compound & space group & case & method & remark & result \\
\hline
Ti₅Si₃ & P6₃/mcm & Gaᵢ migration & PBEsol on r²SCAN geometries & not checked against measurements & diffusion barrier along [001] 1.91 eV; Em (3D), upper bound 4.56 eV; formation energy of the highest transition state for Ga migration, referenced to bulk Ga 2.29 eV; energy cost of the true interstitial over the most stable form, where it replaces a host atom on its site 0.15 eV; direct interstitial hopping barrier (no intermediate substitutional configuration) 1.76 eV \\
Ge adatom on Zn(0001) & - & - & transition-state theory on PBEsol with r²SCAN+rVV10's prefactor & the same calculation in r2SCAN+rVV10 missed its lab check on barriers & surface-diffusion hop rate per path, lowest-barrier direction, 25 °C 3.9e+10 s⁻¹; surface-diffusion hop rate per path, lowest-barrier direction, 100 °C 9.2e+10 s⁻¹ \\
amorphous Na2Si2O5 & - & reaction Na-O + NH3 → Na-NH2 + H-O of one molecule with one Na-O bond, at one 2.24 Å bond picked as typical, with the attacked Na bonded to 5 O, and the leaving O to 1 Si and 3 Na at angles of 86°, 116° and 120° to the bond, in the product & r²SCAN+rVV10 & a learned potential made the glass; other bonds change too; the attacked bond doesn't fully break & internuclear distance r between the attacked sodium and the leaving oxygen 2.43 angstrom; distance between the attacked Na and the N of the molecule 2.26 angstrom; distance of the transferred hydrogen atom from the molecule's nitrogen atom 3.92 angstrom; distance between the leaving-group oxygen and the transferring hydrogen 1.11 angstrom \\
reaction Rh(EtCp)(cod)* + O* → Rh(cyclo[CH2CH2CHCHCH2CHCHCH])(EtCp)* + OH* on Rh(100) & - & cod: 1,5-cyclooctadiene & harmonic transition-state theory on optB88-vdW//rev-vdW-DF2 & the same calculation in rev-vdW-DF2 missed its lab check on barriers; a bond is so stretched that an adsorbate may be little more than its pieces; a lower path, on which other bonds change too, may exist & log10 of the reverse reaction rate per site in s⁻¹ at unit coverages and 300 °C -14.8 \\
a-InGaZnO₄ & - & O atom (bonded to 2 In, 1 Ga and 1 Zn; 2.65 Å from the defect) at an O vacancy holding one H (charge -1; as H on metal; the missing O was bonded to 1 Ga and 3 Zn; nearest metals Zn at 1.6 Å, Zn at 1.8 Å, Ga at 1.9 Å, Zn at 2.0 Å and In at 3.4 Å) & DFT-r2SCAN & not checked against measurements; a learned potential made the glass; metals trap two of the electrons, and in HSE06 such forms are almost never as stable as charge +1; without the cell's charged background, about 0.2 eV higher per unit of positive charge; with the core hole its sign may differ & initial-state O 1s core-level shift (CLS) from the mean O binding energy in the defect-free film 0.46 eV; O 1s binding energy shift without final-state effects, relative to the same atom in the absence of the defect -0.05 eV \\
zinc-blende GeSi & - & O-on-Ge substitution (O_Ge), ordered model, charge -1, 1 unpaired electron, O relaxed off the site, like an interstitial beside a vacancy, no free-carrier scattering & PBEsol (partly with r²SCAN force constants) + T-matrix and Boltzmann transport & the same calculation in r2SCAN missed its lab check on dopants that give free carriers; leaves out scattering by the defect's spin or reorientation; rough, as it's largely extrapolated to long waves; from a small supercell, whose images affect the defect strongly; the real, disordered material conducts heat much less well; rough, as an atom is too loosely held to be harmonic; the force constants are rough & kL (300 K, defect conc. 1e21 cm⁻³) 8.62 W m⁻¹ K⁻¹ \\
the gas-phase dissociation LaCl2(OtBu) → LaCl(OtBu) + Cl & - & - & PBE0-D3(BJ)//ωB97X-D3(BJ) & not checked against measurements & ΔE_diss(0 K) 5.21 eV \\
HCOOH(a) → HCO(a) + OH(a) on Ru(0001) precovered with 5.9 × 10¹⁴ CO/cm² & - & 1.02 nm² cell & rev-vdW-DF2 & this method missed its lab check on clean surfaces' barriers; an adsorbed state may be short-lived & reverse barrier height, Eb,rev, from products at infinite separation on the surface 0.92 eV \\
a-Ga₂O₃ & - & H atom (of a hydroxyl; nearest O at 1.003 and 1.61 Å; its O has Ga at 1.85 Å (which has 5 O), Ga at 2.01 Å (6 O)) at interstitial H (charge -1; as a hydroxyl; nearest metals Ga at 2.4 Å, Ga at 2.5 Å, Ga at 2.7 Å, Ga at 3.3 Å and Ga at 3.3 Å) & HSE06 on r²SCAN geometries & such values missed their lab check, which had only other elements; a learned potential made the glass; metals trap two of the electrons; includes a lasting rearrangement of the glass & ²H C_Q 0.180 MHz; EFG tensor asymmetry 0.13 \\
tetragonal SrTiO₃ & - & Cd-on-Ti substitution (Cd_Ti), net spin 1 μB at charge -1 and 0 μB at charge -2 & DD-r²SCAN & one charge is never the lowest (negative U); depends on the cell's size; may include a distortion of the host itself; such values missed their lab check & effective phonon frequency ħΩ for charge state -1 in the -1/-2 configuration coordinate diagram 23 meV; reorganization energy in charge state -2, from the optimized geometry of charge state -1 1.54 eV; electron–phonon coupling strength (Huang–Rhys factor) in charge state -2, from the geometry of charge state -1 56; effective phonon frequency ħΩ for charge state -2 in the -1/-2 configuration coordinate diagram 24 meV; emission linewidth at 0 K for electron capture by the -1 charge state 0.56 eV \\
gas-phase reaction Zr(N(CH3)2)4 + Si(NH2)4 → Zr(N(CH3)2)3(NH2) + Si(NH2)3(N(CH3)2) & - & second reactant: a molecular model of an amino group; surface modeled: silicon nitride & ωB97M-V//ωB97X-D3(BJ) & not checked against measurements & H(products) − H(reactants) at 298 K 6.9 kJ/mol; reaction Gibbs free energy (T = 100 °C, p = 1 bar) -3.6 kJ/mol; reaction Gibbs free energy (T = 200 °C, p = 1 bar) -6.8 kJ/mol; reaction Gibbs free energy (T = 300 °C, p = 1 bar) -10.2 kJ/mol; reaction Gibbs free energy (T = 400 °C, p = 1 bar) -13.7 kJ/mol \\
RhH(CO)₃ + Cl₂ → RhHCl₂(CO)₃ (gas phase, oxidative addition) & - & - & ωB97X-D3(BJ) & spin-contaminated & ΔS‡ (298 K, 1 bar, singlet path, vs. separated reactants) -136.1 J/(mol K); ΔZPE‡ (singlet, relative to separated reactants) 0.2 kJ/mol \\